{"compound": "CdCrAlO4", "space_group": "Imma", "method": "PBE+U", "largest spin moment on one atom [μB]": 2.980}
{"compound": "sodium bromide", "space_group": "Fm-3m, #225", "system": "at the lattice parameters of NaCl", "method": "GLLB-SC", "theoretical band gap [eV]": 8.3, "experiment": "unstrained NaBr (rock-salt, Fm-3m): band gap 7.5 eV (approximate)"}